First-principles data

With transition-state theory on ωB97M-V//r2SCAN+rVV10 (no better than guessing on published processes), we obtain for the initial uptake of tricarbonyl(trimethylenemethane)ruthenium with no inhibitor on Si0.5Ge0.5(100), with OH on each dimer's Si and H on its Ge, on alternate sides of the row versus amorphous SiO2 with 4.1 OH per nm² (precursor at 10 Pa) (remark: r2SCAN+rVV10 missed its lab check on sticking probabilities; first steps on ideal surfaces, not a film's selectivity; one patch of a glass that a learned potential made; the limits are for a further step that takes 1 s or no time; the reference surface relaxed to a lower form; the slab has a lower form; this approach missed its lab check on selectivity; uptake on hydroxylated SiGe is rough) a lower limit of log10 of the uptake rate on hydroxylated SiGe over that on SiO2 (350 °C) of -6.4 and a upper limit of log10 of the uptake rate on hydroxylated SiGe over that on SiO2 (350 °C) of -1.4.